Nb on W's site in free-standing monolayer WS2 (2H) under 2% biaxial tension; rev-vdW-DF2 (remark: not checked against measurements); neutral formation energy from bcc Nb and bcc W: -0.77 eV
shorted parallel-plate capacitor made of (0001)-oriented WZ GaN and (111)-oriented, carbon-terminated TiC electrodes, single-domain film of 8 cation layers, rocksalt TiC strained to the film lattice; r2SCAN+rVV10 (remark: this method missed its lab check; an interface reacted; a band edge is near the Fermi level in r2SCAN+rVV10, so carriers may spill into the film; includes any change in the interface's bonding); change in the interfacial barrier E_C − E_F on ferroelectric switching (P away from minus toward the electrode): -1.66 eV; electron barrier for polarization away from the electrode minus that for polarization toward it, with the difference scaled to a thick film: -1.56 eV; effective screening length λ_eff: -0.051 angstrom
the aqueous equilibrium [Sn(OH)6]²⁻ + C2H4O2 ⇌ [Sn(C2H3O2)(OH)5]²⁻ + H2O, ligand, in any protonation state: acetate; ωB97M-V/SMD//B3LYP-D4 with 12 explicit outer waters (remark: not checked against measurements, and ωB97M-V/SMD's mean absolute error on binding constants is 1.8 log units); log K at 25 °C: 5.2; standard Gibbs energy of reaction (Δ_rG°) at 25 °C: -29.8 kJ/mol
amorphous ternary oxide containing indium and zinc in a mole ratio of 1 to 1, In atom (neighbours O at 2.09, 2.15, 2.20, 2.28 and 2.35 Å; H at 1.97 Å; nearest metal In at 3.36 Å; 1.97 Å from the defect) at an O vacancy holding one H (charge +1; as H on metal; the missing O was bonded to 4 In; nearest metals In at 2.1 Å, In at 2.1 Å, In at 2.4 Å, In at 2.5 Å and In at 3.6 Å); DFT (r2SCAN) (remark: not checked against measurements; a learned potential made the glass; without the cell's charged background, about 0.2 eV higher per unit of positive charge; with the core hole its sign may differ); In 1s BE shift (initial state only) vs. mean In BE of the defect-free film: 0.11 eV; initial-state In 1s core-level binding energy shift relative to the same atom in the defect-free structure: 0.43 eV
gas-phase reaction MoOF4 + Si(NH2)(OSiH3)3 → Mo(NHSi(OSiH3)3)(OH)F4, second reactant: a molecular model of an amino group on oxide; surface modeled: silicon oxynitride; transition-state theory with Eckart tunneling on r2SCAN-D4//ωB97X-D3(BJ) (remark: not checked against measurements); log₁₀[k_∞(100 °C)/(cm³ molec⁻¹ s⁻¹)]: -32.2; log₁₀[k_∞(200 °C)/(cm³ molec⁻¹ s⁻¹)]: -29.1; log₁₀[k_∞(300 °C)/(cm³ molec⁻¹ s⁻¹)]: -27.0; log₁₀[k_∞(400 °C)/(cm³ molec⁻¹ s⁻¹)]: -25.4
homogeneous gas reaction InCl3 + SiCl3 → InCl2 + SiCl4 (abstraction route); PW6B95-D3(BJ)//ωB97X-D3(BJ); ΔH of reaction at 298 K: -99.7 kJ/mol
gas-phase reaction Mn(EtCp)2 + HF → Mn(EtCp)F + EtCpH; ωB97M-V//PBE0-D3(BJ) (remark: not checked against measurements; the functionals disagree widely; a ground state's spin is unsure); enthalpy change of the reaction at 298 K: -7.4 kJ/mol; Gibbs free energy of reaction at 298 K and 1 bar: -38 kJ/mol; Gibbs free energy of reaction at 500 K and 1 bar: -57 kJ/mol; Gibbs free energy of reaction at 700 K and 1 bar: -75 kJ/mol
tungsten atom in place of scandium at the Σ5 [001](310) symmetric tilt grain boundary in L12 Al3Sc, substitutional at a Sc site 1.9 Å from the GB plane, one solute per 1.06 nm²; DFT (r2SCAN) (remark: not checked against measurements); bulk-to-segregation-site energy difference for the solute, substitutional in bulk Al3Sc as reference (negative = exothermic segregation): -0.59 eV
copper interstitial in amorphous ZnSnO3, charge state q = -1, electron chemical potential at midgap, average over the cells' most stable sites; HSE06 on r2SCAN geometries (remark: not checked against measurements; a learned potential made the glass; charge or spin leaves the guest in some cells; an electronic state is unsure); solution energy relative to a free Cu atom: -1.30 eV
S-adsorbed Cu(111) (θ = 6.1 S/nm², initially adsorbate-free surface), 0.66 nm² surface cell; r2SCAN+rVV10 (remark: from a provisional projection); avg. ICOHP (Cu–Cu back bonds, intact), before modification, surface Cu binding 1 added S: -0.86 eV; final-state average ICOHP of the unbroken back bonds to Cu of surface Cu atoms having 1 added S neighbours: -0.76 eV
MoNF2* dissociation to MoNF* and F* on the Mo/N termination of β-Mo2N(001); harmonic transition-state theory on r2SCAN+rVV10//rev-vdW-DF2 (remark: the same calculation in rev-vdW-DF2 missed its lab check on barriers); 200 °C forward rate constant, log10(k/s⁻¹): 6.8; 300 °C forward rate constant, log10(k/s⁻¹): 8.0; 400 °C forward rate constant, log10(k/s⁻¹): 8.8; log10 of the site-normalized backward rate constant in s⁻¹ at unit coverages, 300 °C: 7.3
gas-phase reaction Ti(C5Me5)I3 → Ti(C5Me5)I2 + I; ωB97M(2)//PBE0-D3(BJ) (remark: the functionals disagree widely); bond dissociation enthalpy, ΔH_298: 252.9 kJ/mol
gas-phase silylation Ru(CH3)Cp(CO)2 + SiH4 → Ru(SiH3)Cp(CO)2 + CH4; r2SCAN-D4//ωB97X-D3(BJ) (remark: not checked against measurements; part of the path wasn't followed, so the barrier may be higher); 298 K activation enthalpy for the singlet channel measured from the separated-reactant asymptote: 131.2 kJ/mol
gas-phase reaction InCl2(NCO) → InCl2 + NCO; r2SCAN-D4//PBE0-D3(BJ) (remark: not checked against measurements); bond dissociation enthalpy, ΔH_298: 323.0 kJ/mol
CH3C(C)CH on N-terminated ε-TaN(10-11); optB88-vdW//rev-vdW-DF2 (remark: the same calculation in rev-vdW-DF2 missed its lab check); formation energy w.r.t. CH4(g) + H2(g): 3.09 eV
cyclo[CH(O)CHCH2CH2CHCH]_ad + O_ad → cyclo[CH(O)CHCH2CHCHCH]_ad + OH_ad on the (211) surface of Ir; rev-vdW-DF2 (remark: this method missed its lab check); energy barrier measured from the isolated adsorbed reactants: 1.39 eV